Simulation summary

[HSE] GaRuNi3Y4 in Cm: DOS near EF (about ±0.4 eV) = 0.544 states/eV per atom
[HSE] (010)-oriented PbK2SSe surface in P2_1/m, 10.8 Å thick film: E_surf = 0.21 J m-2
[SevenNet-l3i5 (machine-learned potential)] AuCuPd6V in Cm: volume = 15.1 A^3/atom
[HSE] (110)-oriented Pd2Nb surface in I4/mmm, 9.4 Å thick film (remark: doubtful: it includes the strain energy of another functional's geometry): E_surf = 1.92 J m-2
[GGA-PBEsol] Ga7Cu2Sr3 in C2/m, Mn atom occupying a Cu lattice site, 1/6 substitution: DOS near EF (about ±0.4 eV) = 0.416 states/eV per atom, degree of spin polarisation around EF = -5.56 %, net spin magnetisation per cell = 3.625 Bohr magnetons, maximum spin magnetic moment on a single atom = 3.314 Bohr magnetons
[HSE] (100)-oriented Ag3Au4Pd surface in I4/mmm, 6.1 Å thick film: DOS near EF (about ±0.2 eV) = 0.238 states/eV per atom
[revTPSS] Fe2CaSiP in I4mm: DOS near EF (about ±0.4 eV) = 0.755 states/eV per atom
[PBEsol+DMFT] V2Al3 in C2/m, Ge substituting for Al (14-fold site), 11.1% Ge: largest screened d-shell local moment in the paramagnetic phase = 0.181 Bohr magnetons, max. instantaneous d moment = 1.896 Bohr magnetons